Computed values

underdense amorphous InGaZnO₄ of density 4.75 g/cm³, In atom (bonded to 5 O; 3.46 Å from the defect) at an O vacancy holding two H (charge 0; as two H on metals; the missing O was bonded to 1 In and 3 Zn; nearest metals Zn at 1.8 Å, In at 1.9 Å, Zn at 2.0 Å, Zn at 3.2 Å and Zn at 3.2 Å)
functional: DFT-r2SCAN
remark: not checked against measurements; a learned potential made the glass; includes a lasting rearrangement of the glass; with the core hole its sign may differ
In 1s binding energy shift without final-state effects, relative to the In average in the defect-free film: 0.26 eV
ΔE_B(In 1s, initial state) with respect to the same site in the defect-free cell: 0.09 eV

a-InGaZnO (In:Ga:Zn = 3:2:1), In atom (bonded to 6 O; 3.48 Å from the defect) at interstitial H (charge -1; as a hydroxyl; nearest metals Ga at 2.6 Å, Ga at 2.6 Å, In at 2.6 Å, Ga at 2.6 Å and In at 2.7 Å)
functional: DFT-r2SCAN
remark: not checked against measurements; a learned potential made the glass; it may ionize in a larger cell; metals trap two of the electrons, and in HSE06 such forms are almost never as stable as charge +1; without the cell's charged background, about 0.2 eV higher per unit of positive charge; with the core hole its sign may differ
In 1s binding energy shift without final-state effects, relative to the In average in the defect-free film: -0.27 eV
ΔE_B(In 1s, initial state) with respect to the same site in the defect-free cell: -0.02 eV